Simulation summary

* Nb2O5 (space group P21/c): HSE06 calculated band gap 3.29 eV; vs measured: Nb2O5 (phase not stated): band gap = 3.48 eV